First-principles data

compound; symmetry; theory; result
BaSrSc4S4Se4; C222; r2SCAN; average bond length from Sr to its 8 closest atoms 3.238 angstrom
ordered Sr0.25Ca0.75Se2; P2; HSE06; "average bond length from Sr to its 8 closest atoms 3.166 angstrom; average bond length from Ca to its 8 closest atoms 3.083 angstrom"